Within GGA-PBE, Ho2NiGe3 (P6/mmm) is found to have a cell parameter a of 8.204 Å and a c of 4.022 Å.